Simulation summary

silanol-terminated SiO₂(101) in the α-cristobalite structure, α_OH = 4.9 OH/nm² (single silanols only), reaction O-H* + AlMe2Cl → O-AlMeCl* + CH4 (first ligand exchange), 1.63 nm² slab cell by transition-state theory on HSE06-D3(BJ)//r²SCAN+rVV10 (remark: r2SCAN+rVV10 missed its lab check on barriers) -> log10(k/s⁻¹) from the adsorbed state at 100 °C 5.3, log10(k/s⁻¹) from the adsorbed state at 200 °C 7.0, log10(k/s⁻¹) from the adsorbed state at 300 °C 8.1, log10(k/s⁻¹) from the adsorbed state at 400 °C 8.9
clean Si₀.₅Ge₀.₅(001)-(2×1), reaction GeH4(g) → GeH3* + H* (dissociative adsorption) at the two atoms of one dimer (bare Si and bare Si), 2.46 nm² slab cell by transition-state theory on r²SCAN+rVV10 (remark: this method missed its lab check on barriers; one random arrangement of the alloy) -> log10(k/s⁻¹) from the adsorbed state at 800 °C 10.7, log10(k/s⁻¹) from the adsorbed state at 1000 °C 10.9